Compound, System, Functional, Remark, Nearest-neighbor P-Si distance (shortest) [angstrom], Nearest-neighbor P-Ti distance (shortest) [angstrom], Bader partial charge on the P solute [e], Expansion normal to the boundary relative to the clean boundary [angstrom]
C54 TiSi₂ (101) twin boundary with P substituting for Ti, "2.49 solute atoms per nm², axes named a < b < c", r²SCAN, the solute changed the boundary's structure, 2.31, 2.61, -1.32, 0.08